Q: What does PET-OMAD-S (machine-learned potential) give for PtPdTe2Se2 (Pm, monoclinic)?
A: The shear modulus (Hill average) is 25.03 GPa and the Young's modulus (Hill average) is 67.23 GPa.